First-principles data

Within HSE06 with spin–orbit coupling, the P dopant occupying the Ge position surrounded by 3 Ti and 3 Si within amorphous Ti0.50(Si,Ge)0.50 in contact with Si0.5Ge0.5 (site 2 of sample 17) is found to have a segregation energy E_seg from the bulk of -1.39 eV and a change in electron Schottky barrier height of 0.0795 eV. a substitutional S dopant on the Si site with 8 Ti and 1 Si neighbours (site 2) in an amorphous Ti0.62(Si,Ge)0.38 contact layer on Si0.5Ge0.5 (sample 4) was studied in PET-MAD (a learned potential, unrelaxed), where its segregation energy E_seg from the bulk equals -2.10 eV. a-Ti0.50Si0.50/Si (contact sample 3, dopant: Ga_Si, plane 5, site 1, NN: 4 Si) was studied in r²SCAN (VASP, relaxed), where its segregation energy E_seg from the bulk equals -0.73 eV, its change in electron Schottky barrier height equals 0.912 eV and its ΔV on dopant incorporation equals 0.994 Å^3. the Se-doped a-Ti0.33(Si,Ge)0.67/Si0.5Ge0.5 contact (sample 4, dopant on Ge site 3 in plane 5, with 1 Ge and 3 Si neighbors) was studied in HSE06 with spin–orbit coupling, where its segregation energy E_seg from the bulk equals -0.343 eV and its change in electron Schottky barrier height equals -0.553 eV. Within PET-MAD (a learned potential, unrelaxed), the Ga-on-Si substitution with 1 Ti, 1 Ge and 3 Si neighbours at the a-Ti0.50(Si,Ge)0.50-on-Si0.5Ge0.5 contact (layer 1, site 1, sample 17) is found to have a segregation energy E_seg from the bulk of -0.297 eV. Within r²SCAN (VASP, relaxed), a-Ti0.50Si0.50/Si (contact sample 14, dopant: C_Si, plane 3, site 4, NN: 4 Si) is found to have a segregation energy E_seg from the bulk of -0.155 eV, a change in electron Schottky barrier height of 0.0853 eV and a ΔV on dopant incorporation of -17.7 Å^3. the Al_Si defect at film site 5 of Si/a-Ti0.50Si0.50 interface sample 6 (coordination environment: 6 Ti, 2 Si) was studied in HSE06 with spin–orbit coupling, where its segregation energy E_seg from the bulk equals -0.618 eV and its change in electron Schottky barrier height equals 0.0408 eV. In for Si in plane 3 (site 1, with 4 Si as neighbours) at a contact of amorphous Ti0.50Si0.50 on Si, sample 1 was studied in PET-MAD (a learned potential, unrelaxed), where its segregation energy E_seg from the bulk equals -0.501 eV.